Computed values

When HfKRbS3 (space group #15) is calculated with r²SCAN+rVV10, the m* of holes at 11° from the c-axis is 1.1 m0, the hole effective mass at 11° from the normal to the bc plane is 2.2 m0 and the b-axis hole effective mass is 33 m0. When MnGeI4 (space group C2/m) is calculated with r²SCAN+U+rVV10, the Weiss temperature θW is -3.5 K. We ran r2SCAN meta-GGA on Zn2TlK2F7 (space group #139) and found that its first-neighbor distance r(Zn–F) is 2.00 angstrom, its first-neighbor distance r(K–F) is 2.61 angstrom and its first-neighbor distance r(Tl–F) is 2.89 angstrom. When IrRh4Mg5 (space group #123) is calculated with r2SCAN meta-GGA, the bare Drude plasma energy is 7.10 eV, the smallest principal Drude plasma energy ħω_p is 6.68 eV, the lowest bulk plasmon energy is 15.39 eV, the plasmonic FOM (−Re ε/Im ε) at 633 nm is 0.64, the opaque-surface solar absorptance α_sol is 29 % and the T_vis of a 10 nm film is 39 %. When TiO2 (space group #62) is calculated with r²SCAN shifted to the HSE06 gap, the index of refraction for a-polarized light (589 nm) is 2.00, the refractive index along the b axis at 589 nm is 1.96 and the refractive index n in the crystallographic c direction at λ = 589 nm is 1.97. In experiments on TiO2 (rutile, P42/mnm), the refractive index is 2.5 (at 1000 nm, in the basal plane) and the refractive index is 2.9 (at 532 nm, along c, 298 K, bulk). We ran r²SCAN+rVV10 on Y5InSe4 (space group I4/m) and found that its C16 is 24.3 GPa. We ran r2SCAN meta-GGA on ZnRuLa3 (space group #2) and found that its Zn NQCC (absolute value) is 3.65 MHz and its highest nuclear quadrupole resonance frequency of zinc is 0.997 MHz. We ran r2SCAN meta-GGA on RuTiSb (space group #62) and found that its Ti 3d partial density of states at the Fermi level per eV per Ti atom is 0.89, its Ru 4d partial density of states at the Fermi level per eV per Ru atom is 0.75, its Sb 5s partial density of states at the Fermi level per eV per Sb atom is 0.011 and its Sb 5p partial density of states at the Fermi level per eV per Sb atom is 0.20.